DFT results

formula	symmetry	case	theory	remark	result	experiment
orthorhombic Ge$_2$W	Pnma, no. 62	-	DFT (PBEsol)	-	formation energy per atom -0.06 eV/atom	-
In$_4$NP$_3$	-	(11$\bar{2}$0)-oriented slab, about 10 Å thick, with Sb for the outermost P	DFT (LDA)	-	E$_{vac}$ − E$_{VBM}$ 4.98 eV	-
rhombohedral LaSSeY (11$\bar{2}$0) surface	R3m, no. 160	12.1 Å film	mBEEF	doubtful: it includes the strain energy of another functional's geometry	surface energy γ 0.88 J m-2	-
hexagonal Ag$_2$Au$_3$In$_3$	P6$_3$/mcm, no. 193	nickel replacing silver, 1 in 8	DFT (PBEsol)	-	electronic DOS in a window of about ±0.4 eV centered on the Fermi energy 0.308 states/eV per atom	-
BN	F-43m	Cr substituting for B, 1 in 27	PBEsol+SOC	-	calculated widest gap in the density of states around E$_F$ 1.168 eV; calculated electronic gap between occupied and empty levels 0.000 eV	undoped BN (cubic, F-43m): band gap = 6.4 eV
rhombohedral AgCu$_5$Ni	R3m, no. 160	-	DFT (PBEsol)	-	softest optical mode frequency at q = 0 (negative if unstable) 47.70 cm-1	-
trigonal ClSbSe	P3m1, no. 156	two-dimensional crystal, 2 layers	evGW0@r²SCAN	-	calculated band gap E$_g$ 1.70 eV	-
tetragonal CuGa$_5$Ti$_4$ (1 1 0) surface	P4/m, no. 83	4.4 Å film	hybrid DFT (HSE06)	doubtful: it includes the strain energy of another functional's geometry	surface energy γ 2.19 J m-2	-